DFT results

| crystal | symmetry | method | spin Hall conductivity in r2SCAN [ħ/e S/cm] | spin Hall conductivity in r2SCAN with the spin along its own flow [ħ/e S/cm] |
|---|---|---|---|---|
| Tl4PbBi3 | P4/mmm | r2SCAN, intrinsic part, bands filled at 300 K | 670 | 143 |
| TiTa14V3C9 | P3, #143 | r2SCAN, intrinsic part, bands filled at 300 K | -1268 | 155 |
| PdAu2Po3Te3 | P31m, #157 | r2SCAN, intrinsic part, bands filled at 300 K | 291 | 126 |
| Hf4NH5 | R3m, #160 | r2SCAN, intrinsic part, bands filled at 300 K | -861 | 289 |
| Ta4Ga2C | Fd-3m, #227 | r2SCAN, intrinsic part, bands filled at 300 K | -770 | 0 |
| Ba2Pt5Hg | P2/m | r2SCAN, intrinsic part, bands filled at 300 K | 496 | 769 |
| Pd4Au3Pb | P4/mmm, #123 | r2SCAN, intrinsic part, bands filled at 300 K | 286 | 91 |
| Ta4O | P2/c | r2SCAN, intrinsic part, bands filled at 300 K | -651 | 249 |